Computed values

formula; case; functional; remark; estimated outward kinetic energy of the ejected Si atom after a recoil of 13.61 eV [eV]; estimated outward kinetic energy of the ejected Si atom after a recoil of 14.39 eV [eV]; estimated outward kinetic energy of the ejected Si atom after a recoil of 16.09 eV [eV]
dimerized Si(100) (2×1) with a single F chemisorbed on every dimer atom; recoil ejection of Si from the surface, 0 K, 1.18 nm² cell, Si kicked outward along the normal, 4 Si-Si bonds to the surface, 2.71 Å below the topmost atom; r²SCAN molecular dynamics; not checked against measurements; 1.15; 2.63; 4.58